Simulation summary

Mo$_3$W$_2$Nb$_3$ in #71 by DFT-r2SCAN -> formation enthalpy -0.12 eV atom⁻¹
SrLa3Cu4O10 in Pm by DFT-r2SCAN -> NN Cu–O separation 1.85 angstrom, NN La–O separation 2.46 angstrom, NN Sr–O separation 2.57 angstrom
Hf4CoZn3 in P4/mmm by DFT-r2SCAN -> average Bader volume per Hf atom 16.0 Å³, average Bader volume per Co atom 18.1 Å³, average Bader volume per Zn atom 18.6 Å³
Nb$_3$FeSe$_8$S$_2$ in #6 by DFT-HSE06 -> calculated energy gap 0.00 eV